DFT results

At the PET-OMat-S (machine-learned potential) level, Ta2PdNiSi4 (Pm, No. 6) shows a formation energy of -0.34 eV per atom. At the hybrid DFT (HSE06) level, Sn4Cd2S3Te3 (P3m1, No. 156) (remark: doubtful: it includes the strain energy of another functional's geometry) shows a formation energy of -0.33 eV per atom. According to MS-PBEl, NbPd2 (Immm, No. 71) has a formation energy of -0.49 eV per atom. At the hybrid DFT (HSE06) level, LaNbCo4 (F-43m, No. 216) (remark: doubtful: it includes the strain energy of another functional's geometry) shows a formation energy of 0.68 eV per atom. At the DFT-LDA level, HgIn4P4S (R3m) (remark: doubtful: it includes the strain energy of another functional's geometry) shows a formation energy of -0.23 eV per atom. At the DFT (PBEsol) level, LiAgBa2Te2F2 (P-4m2, No. 115) shows a formation energy of -2.18 eV per atom. According to DFT (r2SCAN), Mn2SbN (P-6m2, No. 187) (remark: not the ground state) has a formation energy of 0.09 eV per atom. At the DFT-LDA level, CO (Fm-3m, No. 225) shows a formation energy of 2.16 eV per atom. At the DFT-LDA level, Zr2FeIr (P4/mmm, No. 123) (remark: doubtful: it includes the strain energy of another functional's geometry) shows a formation energy of -0.52 eV per atom. At the MACE-MPA-0 (machine-learned potential) level, Ti2Fe2In (P4/mbm, No. 127) shows a formation energy of -0.15 eV per atom. According to DFT-LDA, CoTe5 (Cmmm, No. 65) (remark: doubtful: it includes the strain energy of another functional's geometry) has a formation energy of 0.11 eV per atom. According to PET-MAD-S 1.6 (machine-learned potential), BiAs3Te6 (P21/m, No. 11) has a formation energy of -0.05 eV per atom. At the DFT (r2SCAN) level, Ga5NPAs3 (Imm2, No. 44) shows a formation energy of -0.34 eV per atom. According to rSCAN, Ga5AlP4Sb2 (P3m1) (remark: doubtful: it includes the strain energy of another functional's geometry) has a formation energy of -0.38 eV per atom. At the DFT (PBEsol) level, HfZrMo2O10 (P-1, No. 2) shows a formation energy of -2.56 eV per atom. At the hybrid DFT (HSE06) level, ordered Ba0.8Sr0.2O (I4/m, No. 87) shows a formation energy of -2.58 eV per atom. At the r2SCAN+rVV10 level, Sr2SnI6 (R-3m) shows a formation energy of -1.72 eV per atom. At the DFT (PBEsol) level, Cr3Al4 (I4/mmm) shows a formation energy of -0.09 eV per atom. According to PET-OMAD-S (machine-learned potential), Cu3Ga2Sb (P4/mmm, No. 123) (remark: doubtful: it relaxed to a cell whose proportions differ from the given one's by over 8%) has a formation energy of 0.09 eV per atom. According to optB88-vdW, CuTl5 (P4/mmm, No. 123) (remark: doubtful: it includes the strain energy of another functional's geometry) has a formation energy of 0.12 eV per atom. According to DFT (r2SCAN), ordered CoSe0.5S0.5 (P-3m1, No. 164) has a formation energy of -0.18 eV per atom. At the BLYP level, AlB2N2Sb (P3m1, No. 156) shows a formation energy of 0.07 eV per atom. At the RPA@PBEsol level, V2CrN (P63/mmc, No. 194) (remark: doubtful: it includes the strain energy of another functional's geometry) shows a formation energy of -0.48 eV per atom. According to r2SCAN+D3(BJ), MgIn2Se4 (P-42m, No. 111) has a formation energy of -0.92 eV per atom.